First-principles data

r2SCAN meta-GGA gives cubic Ru4 Ta3 Ti1 [Im-3m] an E<sub>form</sub> of -0.45 eV/atom.